hybrid DFT (HSE06) run on Ta4CoRu7Al4 (P-43m) (remark: doubtful: it includes the strain energy of another functional's geometry) finished: ΔE_mix vs. Fm-3m TaCo2Al and Fm-3m TaRu2Al = 17.35 meV atom⁻¹